DFT results

When the (100) surface of monoclinic AlGaO3 in C2/m (17.7 Å film) is calculated with PBEsol, the surface energy per unit area is 0.56 J/m^2.
We ran PBEsol on a (100) slab of Ga2NP in Pmn2_1, No. 31 (3.5 Å film) and found that its surface energy per unit area is 0.52 J/m^2.
We ran PBE on a (11-20) slab of InGaAsSb in R3m, No. 160 (8.8 Å film) and found that its surface energy per unit area is 0.43 J/m^2.
When a (110) slab of chalcopyrite cadmium tin diarsenide (8.6 Å film) is calculated with PBE (remark: doubtful: it includes the strain energy of another functional's geometry), the surface energy per unit area is 0.44 J/m^2.
When a (0001) slab of Cu3Sn in P6_3/mmc, No. 194 (8.5 Å film) is calculated with vdW-DF-cx (remark: doubtful: it includes the strain energy of another functional's geometry), the surface energy per unit area is 1.40 J/m^2.
We ran PBEsol on a (110) slab of Li2AgIn in F-43m, No. 216 (6.9 Å film) and found that its surface energy per unit area is 0.87 J/m^2.
When the (11-20) surface of NaSnN in P63mc (6.6 Å film) is calculated with PET-MAD-S 1.6+D3(BJ) (machine-learned potential), the surface energy per unit area is 0.98 J/m^2.
We ran BLYP on the (11-20) surface of TiTaCN in R3m (6.1 Å film) (remark: doubtful: it includes the strain energy of another functional's geometry) and found that its surface energy per unit area is 2.56 J/m^2.
We ran AM05 on the (10-11) surface of Sb3In2 in P-3m1 (14.3 Å film) (remark: doubtful: it includes the strain energy of another functional's geometry) and found that its surface energy per unit area is 0.28 J/m^2.
When a (100) slab of CoNiGeSi in P2_1, No. 4 (4.6 Å film) is calculated with SevenNet-l3i5 (machine-learned potential), the surface energy per unit area is 0.77 J/m^2.
We ran PBE on a (001) slab of bismuth antimonide in P2/c, No. 13 (12.8 Å film) (remark: doubtful: it includes the strain energy of another functional's geometry) and found that its surface energy per unit area is 0.28 J/m^2.
When a (11-20) slab of InGaAlAs3 in P3m1, No. 156 (8.3 Å film) is calculated with r2SCAN, the surface energy per unit area is 0.65 J/m^2.
We ran SCAN on a (100) slab of In3As2Sb in I-4m2, No. 119 (6.6 Å film) (remark: doubtful: it includes the strain energy of another functional's geometry) and found that its surface energy per unit area is 0.54 J/m^2.
We ran MACE-MPA-0 (machine-learned potential) on a (11-20) slab of InAlAsSb in P3m1, No. 156 (8.6 Å film) and found that its surface energy per unit area is 0.44 J/m^2.
When a (11-20) slab of niobium monophosphide in P-6m2, No. 187 (11.5 Å film) is calculated with PBEsol, the surface energy per unit area is 2.63 J/m^2.
We ran PBEsol on a (110) slab of B2 nickel monoaluminide (10.1 Å film) and found that its surface energy per unit area is 1.82 J/m^2.